DFT results

Compound, System, Functional, Remark, Result
"MgZnO2 (Pmc21) with Ga replacing 12.5% of the Mg atoms, i.e. 2.6×10²¹ Ga atoms per cm³", "ordered alloy, periodic array of neutral dopants, at the undoped r2SCAN lattice, no spin-orbit coupling", r2SCAN meta-GGA, the same calculation in HSE06 missed its lab check, "calculated host band gap change from the same number of free electrons alone (jellium countercharge, no dopant atoms) -0.062 eV; shift of the absorption edge to higher energy in the dopant-free host with the same number of extra electrons in jellium 1.539 eV; optical effective mass for the same electron doping modelled by a uniform neutralising background instead of dopants 0.599 mₑ; bare plasma frequency ωp of the dopant-free host with equally many electrons in jellium 2.47 eV"
F-43m AlP containing 7.6×10²⁰ cm⁻³ of Be_Al defects (3.12% of Al sites), "periodic array of neutral dopants, at the undoped r2SCAN lattice, no spin-orbit coupling", r2SCAN meta-GGA, the same calculation in HSE06 missed its lab check, calculated band-gap change ΔEg for jellium hole doping of the pure host to the same carrier concentration 0.027 eV; hole optical mass in the jellium-doped pure host at equal carrier density 0.645 mₑ; unscreened Drude plasma frequency of the pure host with equivalent jellium-compensated hole doping 1.27 eV